Calculations on C4H12CuN8 [P-1] with r2SCAN+rVV10 yield a ΔE to next VB (same spin) of 0.07 eV.
Calculations on Hf4MnIn [C2/c] with r2SCAN yield a magnetic moment per atom of 0.0 Bohr magnetons per atom.
With r2SCAN, we obtain for Na3Pa2TaN6 [C2/m] a minimum tantalum–nitrogen bond distance d_min of 2.14 angstrom, a minimum protactinium–nitrogen bond distance d_min of 2.29 angstrom and a minimum sodium–nitrogen bond distance d_min of 2.55 angstrom.
Calculations on CoAuSb2 [P-3m1] with r2SCAN yield a B_0 of 97 GPa.
Calculations on MnV2O5 [Cmcm] with r2SCAN+U yield an avg. Bader charge (Mn) of 1.63 e, an avg. Bader charge (V) of 2.18 e and an avg. Bader charge (O) of -1.20 e.
Calculations on SeS [Fddd] with r2SCAN+rVV10 yield an enthalpy of formation of 0.1 eV per atom.
With r2SCAN, we obtain for Pd8GaSi2 [C2/m] a spectral reflectance R(λ) at 450 nm of 51 %, a spectral reflectance R(λ) at 550 nm of 54 %, a spectral reflectance R(λ) at 633 nm of 55 % and a spectral reflectance R(λ) at 650 nm of 55 %.
Calculations on Li2MgVO4 [P2/m] with r2SCAN+U yield a DOS effective mass m_d* of the conduction band of 6.6 m_0, an effective density of states at the conduction band edge at room temperature of 4.2e+20 per cm³, a gap to the next-higher conduction band in the same spin channel of 0.09 eV, a hole mass of 4.7 m_0, a density of states effective mass of holes of 16 m_0 and a N_V (300 K) of 1.5e+21 per cm³.
With r2SCAN+U, we obtain for Rb2KMnO4 [Imm2] an abs(C_Q) for K of 2.65 MHz, a max. NQR freq. (K) of 1.35 MHz, an EFG tensor eigenvalue V_zz for Mn of 0.78 ×10²¹ V/m², an asymmetry parameter of the electric field gradient at Mn of 0.15, an abs(C_Q) for Mn of 6.21 MHz and a max. NQR freq. (Mn) of 1.85 MHz.
Calculations on SrAg2GeSe2S2 [C2] with r2SCAN yield a single-crystal elastic constant C46 of -0.4 GPa.
With r2SCAN, we obtain for Mn3ZnGa2 [P4/mmm] a magnetic moment per atom of 0.6 Bohr magnetons per atom.
Calculations on Na3CrPu3S8 [R-3m] with r2SCAN yield a volume per atom of 24 Å³ per atom.